DFT results

| compound | case | method | remark | result |
|---|---|---|---|---|
| H in place of one Rh atom 0.5 Å below the Si-terminated MnP-type RhSi(011) surface | axes b < a < c, H sits at the side of the vacancy, whose formation is included | BEEF-vdW on rescaled rev-vdW-DF2 geometries | the same calculation in rev-vdW-DF2 missed its lab check on pure metals; metastable, as the impurity lies lower away from the site | substitution energy of H for Rh, H from gaseous ½ H2, Rh returned to solid Rh 2.22 eV; seg. energy (ref. like site at depth 3.3 Å, negative favors this site) -0.81 eV |
| Sc in place of one Rh atom 4.3 Å below the Al/Rh-terminated RhAl(110) surface | - | RPBE on rescaled rev-vdW-DF2 geometries | the same calculation in rev-vdW-DF2 missed its lab check on pure metals | substitution energy of Sc for Rh relative to bulk Sc and bulk Rh 2.31 eV |
| Re_Nb substitutional defect in amorphous NbN | mean value over the sites sampled | RPBE on r2SCAN geometries | not checked against measurements; a learned potential made the glass | energy of substitution with Re and Nb chemical potentials taken from the bulk elements 2.49 eV |
| hydrogen replacing one silicon atom 2.8 Å beneath the C54-phase TiSi2(131) surface terminated by silicon and titanium | axes a < b < c, H sits at the side of the vacancy, whose formation is included | BEEF-vdW on rescaled rev-vdW-DF2 geometries | the same calculation in rev-vdW-DF2 missed its lab check on pure metals; metastable, as a structure with a displaced host atom lies lower | substitution energy of H for Si, H from gaseous ½ H2, Si returned to solid Si 2.23 eV; seg. energy (ref. like site at depth 4.6 Å, negative favors this site) -0.13 eV |
| Al/Ru-terminated RuAl(110) with one Ru atom 4.2 Å below the surface replaced by Hf | - | RPBE on rescaled rev-vdW-DF2 geometries | the same calculation in rev-vdW-DF2 missed its lab check on pure metals | substitution energy of Hf for Ru relative to bulk Hf and bulk Ru 0.22 eV |
| Pd_Mo substitutional defect in amorphous MoN | mean value over the sites sampled | PBEsol on r2SCAN geometries | not checked against measurements; a learned potential made the glass | energy of substitution with Pd and Mo chemical potentials taken from the bulk elements 1.84 eV |
| Mo in place of one Ta atom 3.3 Å below the N-terminated ε-TaN(10-11) surface | - | BEEF-vdW on rescaled rev-vdW-DF2 geometries | the same calculation in rev-vdW-DF2 missed its lab check on pure metals | substitution energy of Mo for Ta relative to bulk Mo and bulk Ta 1.23 eV |
| Mn in place of one Ru atom 4.4 Å below the Ru(10-11) surface | - | r2SCAN+rVV10 on rescaled rev-vdW-DF2 geometries | the same calculation in rev-vdW-DF2 missed its lab check on pure metals | energy of substituting a free manganese atom for ruthenium, with the removed atom going to solid ruthenium -3.41 eV |